First-principles data

| Crystal | Case | Method | Remark | Rigid dissociation energy for loss of neutral O (no atoms relaxed) [eV] |
|---|---|---|---|---|
| rearranged form of amorphous HfO2 with F | recoil ejection of O from the surface, kick along the outward normal to the O atom, which has 3 O-Hf bonds to the surface and lies 3.15 Å below the highest atom, 1.19 nm² cell at 0 K | HSE06 on r²SCAN geometries | not checked against measurements; a learned potential made the glass | 9.27 |